Calculated properties

Q: What does harmonic transition-state theory on rev-vdW-DF2 give for C2H5 loss from Zn(C2H5)2* to give Zn(C2H5)* and C2H5* on Mo(110) with a pre-existing adlayer of 3.6 C2H5 per nm² (simulation cell of 1.12 nm² in the surface plane) (remark: this method missed its lab check on clean surfaces' barriers; the layer rearranges into a higher form than its reference, and a lower one may exist; may be too fast, as any rise to the separated fragments isn't counted)?
A: The log10 of the reactive sticking coefficient at 300 °C, neglecting site blocking by the layer is 0.0.

Q: What does r2SCAN give for the (11-22) surface of AlN (P63mc) (wurtzite structure, 18.4 Å slab, relaxed in the 1×1 cell, a corrugated cut whose sides interlock by 0.31 Å, with Al outermost on one side and N on the other) (remark: may depend on the slab's thickness)?
A: The work function Φ (on the side cut with Al outermost) is 3.54 eV and the work function Φ (on the side cut with N outermost) is 5.04 eV.

Q: What does r2SCAN+rVV10//rev-vdW-DF2 give for the reaction Al(CH3)3* → Al(CH3)2* + CH3* on the Al/Sc termination of Al3Sc(111) precovered by Cl at 8.6 per nm² (simulation cell of 1.16 nm² in the surface plane) (remark: this method puts whole depositions too far uphill; the layer rearranges into a higher form than its reference, and a lower one may exist)?
A: The reaction energy E_rxn, non-interacting separate adsorbates is -0.56 eV.

Task: estimate the r2SCAN-D4//ωB97X-D3(BJ) result for Sc(N(CH3)2)3 + Cl → Sc(CH3NCH2)(N(CH3)2)2 + HCl in the gas phase (remark: the same calculation in ωB97M-V missed its lab check on transition metals' reaction enthalpies).
Answer: heat of reaction ΔH at 298 K -104.9 kJ mol⁻¹

Task: estimate the optB88-vdW//rev-vdW-DF2 result for NiCl2 adsorbed on Ni/Si-terminated NiSi(111) precovered with 6.9 Cl per nm² (1.16 nm² cell) (remark: the same calculation in rev-vdW-DF2 missed its lab check on clean surfaces; the layer rearranges into a higher form than its reference, and a lower one may exist; it may split as it lands).
Answer: E_ads − E_ads(clean surface), positive if weaker 1.65 eV

Q: What does DD-r2SCAN give for Al on Si's site next to Be on Si's site in 4H-SiC (P63mc) (in its lowest form at each charge) (remark: the spin is unsure; its two charges lie on unlike sites or axes; not checked against measurements)?
A: The acceptor ionization energy (0/-) is 0.42 eV, the d(E_T − E_V)/dp, 0/-1 level is 1 meV/GPa and the pressure coefficient of the depth of the (0/-1) charge transition level below the conduction band edge is 2 meV/GPa.

Task: estimate the r2SCAN+rVV10 result for one triplet O2 molecule in GeO2 (amorphous) (solute at rest in its lowest-energy site in one amorphous cell, centred 3.07 Å from the nearest atom of the solute-free host, minimum solute–host separation r(O–O) = 2.93 Å) (remark: a learned potential made the glass; the search can miss sites where the gas takes an electron or reacts).
Answer: net molecular charge (Bader) -0.02 e, integrated spin density on the molecule divided by the free-molecule value 0.99, internuclear distance of the molecule's bond 1.224 angstrom, largest single-atom displacement of the glass network 0.05 angstrom and strain energy E_strain of the host glass 0.01 eV

Q: What does r2SCAN+rVV10 on r2SCAN geometries give for one impact of a neutral 50 eV Ar atom on hydroxylated monoclinic HfO2(-111) with 2.3 singly coordinated and 2.3 bridging OH per nm², after OH-for-Cl exchange at 3.1 per nm² (normal incidence, aimed 0.1 Å from the highest Hf atom, on a line passing 1.87 Å from O at the top and 0.10 Å from Hf 1.0 Å below the top, slab at 0 K) (remark: not checked against measurements; the pseudopotentials make the closest collision's repulsion too high; one trajectory, not a mean; too near zero to tell its sign)?
A: The net energy change of the relaxed slab plus any departed species at rest, relative to the pristine slab and the free projectile is 0.14 eV.

Task: estimate the transition-state theory with Eckart tunneling on r2SCAN-D4//ωB97X-D3(BJ) result for the gas-phase abstraction Co(EtCp)2 + CH3 → Co(cyclo[C(CHCH3)CHCHCHCH])(EtCp) + CH4 (remark: not checked against measurements).
Answer: log10 of the high-pressure-limit rate constant (cm³ molecule⁻¹ s⁻¹) at 100 °C -14.1, log10 of the high-pressure-limit rate constant (cm³ molecule⁻¹ s⁻¹) at 200 °C -13.9, log10 of the high-pressure-limit rate constant (cm³ molecule⁻¹ s⁻¹) at 300 °C -13.7 and log10 of the high-pressure-limit rate constant (cm³ molecule⁻¹ s⁻¹) at 400 °C -13.6

Task: estimate the r2SCAN + T-matrix and Boltzmann transport result for the B_i defect in GaN (defects of charge +1, no scattering by free electrons or holes, mean over crystal directions) (remark: this method missed its lab check on dopants that give free carriers; the defect's scattering is probably a little low).
Answer: κ_L at 300 K with 1 × 10¹⁷ defects/cm³ 240 W/m·K, lattice thermal conductivity (LTC) with 1 × 10^18 defects/cm^3 at T = 300 K 237 W/m·K, phonon thermal conductivity at 300 K and a defect density of 1 × 10¹⁹ cm⁻³ 210 W/m·K, k_ph (300 K, defect conc. 1e20 cm⁻³) 122 W/m·K and κ_lat(300 K) at a defect concentration of 1×10²¹ cm⁻³ 46.3 W/m·K

Q: What does DD-r2SCAN give for the (Sn_Si + Te_Si) complex in Si (total magnetic moment 1 μB for q = +1 and 0 μB for q = 0) (remark: depends on the cell's size; such barriers missed their lab check, and real ones can be far lower)?
A: The Marcus electron-capture barrier, q = +1 is 0.35 eV.

Q: What does RPBE//r2SCAN+rVV10 give for the etch step (*N)SiF3 + HCl(g) → *NH + SiClF3(g) (HCl breaking the last Si-N back bond; once the site has reacted with 2 HF; the site also has a dative bond to *NH2) on β-Si3N4(10-10) with NH2 and NH coverages of 4.5 and 4.5 nm⁻² (periodic slab with a lateral area of 1.32 nm²) (remark: not checked against measurements)?
A: The reaction energy ΔE_r (free reactants → free products) is -0.58 eV.

Task: estimate the r2SCAN+rVV10 result for one P atom on free-standing monolayer 1H-WSe2 with two Se vacancies, one in each face and as close as they can be (where it lands).
Answer: frozen-sheet ν̃_harm of the highest guest mode 377 cm^-1, ω_harm of the guest (2nd highest mode, fixed sheet) 376 cm^-1 and ω_harm of the guest (3rd highest mode, frozen sheet) 370 cm^-1

Task: estimate the r2SCAN result for lanthanum diffusion via vacancies in Cu (Fm-3m) (substituting for Cu, as a complex with a vacant Cu site).
Answer: Bader charge of La in the lowest-energy configuration 1.30 e, La magnetic moment in the lowest-energy configuration 0 Bohr magnetons, ΔV_rel (ground state) 16.3 Å3 and nearest lanthanum-copper separation in the lowest-energy state 2.59 angstrom

Q: What does HSE06 on r2SCAN geometries give for an O atom (bonded to 3 In and 1 Ga; 3.49 Å from the defect) at interstitial H (charge -1; as a hydroxyl; nearest metals Ga at 2.3 Å, Ga at 2.6 Å, In at 2.6 Å, Ga at 2.6 Å and In at 2.7 Å) in indium gallium oxide (amorphous, 1 In per 1 Ga) (remark: such values missed their lab check; a learned potential made the glass; metals trap two of the electrons, and in HSE06 such forms are almost never as stable as charge +1; includes a lasting rearrangement of the glass)?
A: The NQCC C_Q for ¹⁷O is 1.92 MHz.

Task: estimate the harmonic transition-state theory on r2SCAN+rVV10//rev-vdW-DF2 result for Ir(acac)(CO)2_ad → Ir(CH3C(O)CC(CH3)O)(CO)2_ad + H_ad on iridium (211) bearing 6.6 preadsorbed CH3 per nm² (1.82 nm² cell, acac: acetylacetonate) (remark: the same calculation in rev-vdW-DF2 missed its lab check on clean surfaces' barriers; may be too fast, as any rise to the separated fragments isn't counted).
Answer: log10 of the reactive sticking coefficient at 300 °C, neglecting site blocking by the layer 0.0

Q: What does HSE06 give for a vacant O site near the interface of the ZrO2/SiO2 stack on the (001) face of Si (amorphous SiO2 at its second interface with ZrO2 (interface 3), 2.3 Å into the SiO2, Si coordination 2) (remark: one site in one model)?
A: The net magnetic moment (spin only) in charge state +2 is 0.00 Bohr magnetons and the minimum silicon–silicon separation across the vacancy in the +2 charge state is 6.19 angstrom.

Task: estimate the RPBE on rescaled r2SCAN geometries result for a free-standing 1.1 nm thick (100) film of CuAl2 (I4/mcm) ([001] transport at 300 K, 11-atomic-layer slab with two Al-terminated surfaces, each cleaved 1.09 Å above the underlying Al layer, top side carrying an ordered O adlayer of 3.5 × 10¹⁴ atoms/cm²) (remark: not checked against measurements; partly reconstructed from the ideal cut).
Answer: ballistic conductance per width G/W at -0.2 eV relative to the Fermi level 7.82 G₀/nm, ballistic conductance per width G/W at -0.1 eV relative to the Fermi level 7.67 G₀/nm, ballistic conductance per width G/W at +0.1 eV relative to the Fermi level 7.26 G₀/nm and ballistic conductance per width G/W at +0.2 eV relative to the Fermi level 7.80 G₀/nm

Task: estimate the HSE06-D3(BJ) result for the band of the O-H stretch of OH bonded to Si (one mode per cell) at the reacting site after the step O-HfBr3* + NH3 → O-HfBr2(NH2)* + HBr (earlier: HfBr4 binds at O-H and loses Br as HBr) on α-cristobalite SiO2(101) with a single-silanol density of 4.9 nm⁻² (lateral cell size 1.6 nm²) (remark: the product may have lower forms).
Answer: mean internuclear distance r of the bonds taking part in the stretch 0.958 angstrom

Q: What does r2SCAN+rVV10 give for the band of the symmetric C-H stretch of CH3 bonded to C (3 modes per cell) at the reacting site after the step O-H* + Si(OEt)4 → O-Si(OEt)3* + EtOH on amorphous InGaZnO4 slab bearing 6.9 OH per square nanometer of surface (lateral cell size 1.2 nm²) (remark: not checked against measurements; one small patch, and a learned potential made the glass; the product may have lower forms)?
A: The IR band intensity per simulation cell (electric field along the surface normal) is 3.1 km/mol.

Q: What does optB86b-vdW on r2SCAN geometries give for beryllium diffusion via vacancies in CoSi2 (Fm-3m) (substituting for Si, as a complex with a vacant Si site) (remark: not checked against measurements)?
A: The solute–vacancy binding energy (positive = attractive) is 0.04 eV.

Task: estimate the HSE06 result for the (Mo_In + O_i) complex in bixbyite In2O3 (Ia-3) (charge 0, spin 1/2, on the In site with 6 O at a mean 2.19 Å, about C1 symmetry, nucleus: In with 7 O at 2.14 to 2.30 Å, 3.52 Å from the atom with the most spin) (remark: the isotropic part lacks core polarization).
Answer: isotropic part of the ¹¹⁵In hyperfine interaction 103 MHz and anisotropic ¹¹⁵In hyperfine interaction constant b (A∥ = a + 2b) 2.39 MHz

Q: What does r2SCAN ΔSCF give for F on O's site next to a vacancy of Sc in cubic Sc2O3 (Ia-3) (charge -2, on the Sc site with 6 O at 2.12 Å, atom: F with 3 Sc at 2.11 to 2.24 Å and 2 O at 2.63 to 2.65 Å, part of the defect) (remark: such values missed their lab check, which had only other elements)?
A: The F 1s binding energy minus that of fluorine substituting for oxygen in charge state +1 is -1.37 eV, the initial-state F 1s binding-energy shift with respect to the F_O defect with charge +1 is -1.40 eV and the F 1s XPS shift due to final-state effects (referenced to fluorine substituting for oxygen in the +1 charge state) is 0.03 eV.

Task: estimate the r2SCAN ΔSCF on r2SCAN+rVV10 geometries result for a surface O atom (bonded to 5 Mg, and to Ti of the adsorbate; 0.2 Å above the adsorbate-free surface's top heavy atom) beside the adsorbed product of the step TiCl4 → TiCl3* + Cl* on bare (100) face of MgO (surface coverage 0.71 nm⁻²) (remark: its lab check passed, but had no case like this; the product may have lower forms).
Answer: binding energy E_b of the oxygen 1s level with respect to the vacuum level of the surface without adsorbates (calibrated to one measured line) 534.58 eV, XPS chemical shift of O 1s from the substrate component 0.71 eV, O 1s XPS shift due to initial-state effects, measured from the substrate's own peak 1.37 eV and relaxation contribution to the O 1s chemical shift with respect to the substrate peak -0.66 eV

Q: What does HSE06 give for the Pd_Ti defect in antiferrodistortive SrTiO3 (charge -2, spin 1, about Ci symmetry, nucleus: O with 1 Ti at 1.80 Å, 1 Pd at 2.12 Å and 4 Sr at 2.64 to 2.89 Å, 2.12 Å from the atom with the most spin, mean of 6 alike) (remark: some of the distortion may be the host's own)?
A: The PAW-sphere p spin population of the atom is 0.063 electrons.

Q: What does r2SCAN+rVV10 give for the reaction Ti(acnac)* + Hacnac(g) → Ti(acnac)2* + H* (on O) (acnac = 4-iminopent-2-en-2-olate) at a top Ti atom (originally bonded to 5 O) on pristine anatase TiO2(101) (lateral cell area of 1.55 nm²) (remark: not checked against measurements; a state may be metastable; crowded by its periodic images; the last uptake includes an O atom's return to its site)?
A: The reaction energy for uptake of the ligand is -0.34 eV.

Task: estimate the LC-ωPBE-D3(BJ)/SMD//B3LYP-D4 result for the aqueous cleavage of the Si-N bond of SiF3-NHSiH3 (a cluster model of silicon nitride) by HF (2 further explicit waters, etchant at 1 mol/L, associative path) (remark: this method missed its lab check).
Answer: ΔG_RC relative to isolated reactants (T = 25 °C) 31.4 kJ mol⁻¹, G_rel of the Si–F bond-forming, H-transfer transition state TS1 (25 °C, zero at separated reactants) 34.6 kJ mol⁻¹, G(first intermediate, adduct) − G(separated reactants) at 25 °C 15.2 kJ mol⁻¹, free energy of intermediate 2 (an adduct) with respect to the isolated reactants at 25 °C -21.3 kJ mol⁻¹, ΔG(TS3, Si–O formation) vs. separated reactants at 25 °C -10.4 kJ mol⁻¹ and ΔG(INT3, adduct) vs. separated reactants at 25 °C -50.0 kJ mol⁻¹

Task: estimate the RPBE on r2SCAN geometries result for K_Zr in a-Cu50Zr50 (mean value over the sites sampled) (remark: not checked against measurements; a learned potential made the glass; only 1 site gave a value).
Answer: E_sub (vs. bulk K and bulk Zr) 3.34 eV

Q: What does LAK on r2SCAN geometries give for Si-doped GaAlAs2 (P-4m2, 1.4×10²¹ cm⁻³, 6.25% of As sites substituted) (long-range-ordered alloy, regularly spaced neutral dopants, constrained to the pristine r2SCAN cell, no SO coupling) (remark: the same calculation in HSE06 missed its lab check)?
A: The blue shift of the absorption edge is 0.201 eV, the hole conductivity effective mass is 0.518 m₀ and the intraband plasma frequency is 1.91 eV.

Task: estimate the harmonic transition-state theory on r2SCAN+rVV10//rev-vdW-DF2 result for the reaction Sc(CH3C(O)CHC(CH2)O)* → Sc* + CH3C(O)CHC(CH2)O* on Sc/Si-terminated ScSi(010) (axes c < a < b) (remark: the same calculation in rev-vdW-DF2 missed its lab check on barriers; the saddle has no imaginary mode on a rigid slab).
Answer: log10 of the forward rate coefficient in s⁻¹ at 200 °C -7.7, log10 of the forward rate coefficient in s⁻¹ at 300 °C -4.0, log10 of the forward rate coefficient in s⁻¹ at 400 °C -1.3 and log₁₀(k_−1/s⁻¹), reverse step, per site with θ = 1 for each reacting adsorbate, T = 300 °C 9.0

Q: What does RPBE//r2SCAN+rVV10 give for the etch step CF3I(g) → CF3 (on 1 O) + I (on 1 Al), with the surface's O-Al and O-Al formed (CF3I breaking its C-I bond) on bare α-Al2O3(0001) (1.37 nm² cell) (remark: not checked against measurements; the saddle may be that of another motion)?
A: The forward barrier from the adsorbed state is 2.10 eV, the ΔE‡ measured from the separated reactants is 2.06 eV and the E_a (reverse) is 2.50 eV.

Task: estimate the TASK on r2SCAN geometries result for wurtzite-structure CdS (P6₃mc) with an Al concentration of 1.2×10²¹ cm⁻³, i.e. 6.25% of the Cd replaced (periodic dopant array, charge state q = 0, cell fixed to the undoped r2SCAN+rVV10 lattice, no SOC) (remark: not checked against measurements).
Answer: ratio of doped to pristine band group velocity at the Fermi level, with supercell folding corrected for 0.98, spectral weight retained by the unfolded band at E_F 93 %, Al-derived fraction of the band at the Fermi level E_F 2.1 % and band weight on replaced host atom (undoped, at FS) 3.2 %